Calculated properties

Q: What does r²SCAN + T-matrix and Boltzmann transport give for H_C in 3C-silicon carbide (1E20 defects/cm3 of charge +1, H shifted off its lattice site (interstitial-like, adjacent vacancy), phonon scattering by carriers not included) (remark: this method missed its lab check on dopants that give free carriers; the defect's scattering is probably a little low; may not be converged in the phonon mesh)?
A: The κ_L (300 K, defect IFC perturbation only) is 177 W/(m K).